Simulation summary

Q: What does transition-state theory on rev-vdW-DF2//r2SCAN+rVV10 (no better than guessing on published processes) give for the initial uptake of (cyclopentadienyl)tris(dimethylamido)zirconium with no inhibitor on bare (100) face of TiN vs. amorphous HfO2 with 6.7 OH per nm² (at 10 Pa precursor) (remark: this method missed its lab check on sticking probabilities; first steps on ideal surfaces, not a film's selectivity; one patch of a glass that a learned potential made; the limits are for a further step that takes 1 s or no time; this approach missed its lab check on selectivity; uptake on HfO2 may be too high; uptake on TiN(100) may be too high)?
A: The lower limit of log10 of the uptake rate on TiN(100) over that on HfO2 (350 °C) is -3.5 and the upper limit of log10 of the uptake rate on TiN(100) over that on HfO2 (350 °C) is -2.5.